Al-terminated θ-CuAl2(110) with one adsorbed F atom per cell, cut with its top layer 1.35 Å above the next (Al) layer, termination variant 1, 163 Å² surface cell
functional: r2SCAN + Boltzmann transport
remark: this method missed its lab check on pure metals
diffusivity of surface scattering, 1 - p (0 if perfectly specular): 0.484
direction-averaged (ρ − ρ_bulk)·d per surface of a thick film: 6.33 μΩ cm nm
excess resistivity × film thickness per surface, thick-film limit, for current flow along [001]: 5.39 μΩ cm nm
excess resistivity × film thickness per surface, thick-film limit, for current flow along [1-10]: 7.29 μΩ cm nm
diffuse scattering cross section per defect: 15.9 Å²
surface-defect resistivity increase times thickness, referred to the clean surface, per 1 nm⁻² of defects: 2.08 μΩ cm nm

aqueous conversion of [Fe(CH3N5)2(OH)2(H2O)2]⁺ (distorted octahedral, sextet, ligand bound by 2 ring N, protonated at ring N ×2) to [Fe(CH2N5)(CH3N5)(OH)(H2O)3]⁺ (octahedral, sextet, ligand bound by 2 ring N, protonated at ring N), balanced by liquid water; ligand, in any protonation state: 5-aminotetrazolate
functional: PBE0-D3(BJ)/SMD//B3LYP-D4 with no outer waters
remark: not checked against measurements
standard ΔG at 25 °C: -0.7 kJ mol⁻¹

GaN (P63mc) with S on 2.78% of the N sites (1.2×10²¹ cm⁻³), periodic array of neutral dopants, at the undoped r2SCAN lattice, no spin-orbit coupling
functional: TASK on r2SCAN geometries
remark: the same calculation in HSE06 missed its lab check
height of the Fermi level above the valence band top: 4.291 eV
blue shift of the absorption edge: 1.496 eV
conduction-electron optical mass m_opt: 0.450 m0
bare plasma frequency ωp: 1.93 eV

rutile (O2Ti), titanium vacancy defect, charge 0, spin 1, about C1 symmetry, nucleus: O with 3 Ti at 1.93 to 2.05 Å, 2.65 Å from the atom with the most spin
functional: r2SCAN on HSE06 geometries
remark: the state is in doubt
nuclear quadrupole coupling constant of ¹⁷O: 1.41 MHz
spin density integrated over the atom's Voronoi cell: 0.025 electrons

unsupported 8-cation-layer (111) slab cleaved from ferroelectric o-HfO2 (Pca21), polar axis c, with 4 H2O taken up on each face and 1 × (H⁺ taken off on the positive face and H⁺ added on the negative face) per 45 Å² cell
functional: r2SCAN+rVV10
remark: not checked against measurements
E_surf (mean of both faces, relative to the crystal and free H2O at 0 K): -0.29 J m-2
total energy referenced to the bulk monoclinic (P21/c) crystal and isolated H2O molecules at T = 0 K: -6.5 meV per cation
energy of the parent bulk crystal relative to the bulk monoclinic (P21/c) phase: 44.8 meV per cation
cumulative H2O adsorption energy per cell on the initially bare film (negative if energetically favoured): -12.190 eV

cristobalite-like GeSe2 (space group I-42d), hafnium-on-germanium substitution, in the growth that favours it most, with chemical potentials relative to the elements of -3.79 eV for Hf and -0.06 eV for Ge
functional: r2SCAN+rVV10 with HSE06 band edges
remark: not checked against measurements
energy of formation for net charge +2 with the electron chemical potential at the VBM: 1.87 eV
energy of formation for net charge 0 with the electron chemical potential at the VBM: 1.50 eV
energy of formation for net charge -1 with the electron chemical potential at the VBM: 3.44 eV
energy of formation for net charge -2 with the electron chemical potential at the VBM: 4.97 eV
formation energy with the Fermi level at midgap: 1.50 eV

pristine (100) surface of TiN, bis(ethylcyclopentadienyl)ruthenium adsorbed on a full inhibitor layer of dichlorodimethylsilane (bound by SiMe2Cl2 → SiC2H6Cl* + Cl*; 1.7 per nm²), 1.78 nm² cell
functional: transition-state theory on rev-vdW-DF2//r2SCAN+rVV10
remark: not checked against measurements; with estimated vibrations
Arrhenius E_des for intact molecular desorption at 250 °C: 0.71 eV
log10 of the rate constant for non-dissociative desorption in s⁻¹ at 150 °C: 9.7
log10 of the rate constant for non-dissociative desorption in s⁻¹ at 250 °C: 11.4
log10 of the rate constant for non-dissociative desorption in s⁻¹ at 350 °C: 12.5

gaseous Rh(NMe2)3⁺, doublet, cation of: tris(dimethylamido)rhodium
functional: B2GP-PLYP-D3(BJ)//ωB97X-D3(BJ)
remark: a structure keeps a stray imaginary mode
quartet–doublet electronic energy gap (EQ − ED): 1.25 eV

GaN, nickel interstitial, charge +1, spin 1/2, about Cs symmetry, nucleus: Ga with 4 N at 1.94 to 1.95 Å, 3.92 Å from the atom with the most spin, mean of 2 alike
functional: PBEsol on HSE06 geometries
remark: the isotropic part lacks core polarization
A_iso(⁶⁹Ga): 54.8 MHz
axial hyperfine coupling constant b of ⁶⁹Ga (with A∥ = a + 2b): 6.77 MHz

cubic Ta (space group Im-3m), self-supporting film (orientation (111), thickness 1.15 nm), 12 atomic layers
functional: RPBE on rescaled r2SCAN geometries
remark: this method missed its lab check on elements' work functions
work function: 3.72 eV

decomposition of Zn(C2H5)* to Zn* + C2H5* over Mo(110)
functional: optB88-vdW//rev-vdW-DF2
remark: this method puts whole depositions too far uphill
reaction energy relative to isolated adsorbed species, without coadsorbate interactions: -0.66 eV

aqueous cleavage of the B-N bond of B(NH2)(OH)-NHB(NH2)2 (a cluster model of boron nitride) by OH⁻, 3 further explicit waters, etchant at 1 mol/L, associative path
functional: ωB97M-V/SMD//B3LYP-D4
remark: this method missed its lab check; the change with temperature is unreliable
ΔG‡(80 °C, largest rise from reactants or any earlier minimum): 94.4 kJ mol⁻¹
log10 k (Eyring, per bond, k in s⁻¹, 80 °C, 1 M etchant): -1.1